Computed values

Crystal & Space group & Theory & Result \\
\hline
LaAlCl$_{6}$ & Fm-3m & HSE06 & D$_{calc}$ 2.378 g cm⁻³; average nearest-neighbour interatomic distance 2.379 Å; cell parameter a 10.19 Å; d$_{avg}$ (Cl site to first-shell neighbours) 2.323 Å \\
TiRuPdPt & Pmmm & TPSS & E$_{form}$ -0.56 eV/atom \\